Calculations on triclinic Pt1 Rh2 Se5 (space group P-1, No. 2) with r2SCAN+rVV10 yield an enthalpy of formation of -0.46 eV/atom.
With r²SCAN, we obtain for cubic Co16 Mg1 S32 Zn7 (space group P-43m, No. 215) an enthalpy of formation of -0.66 eV/atom.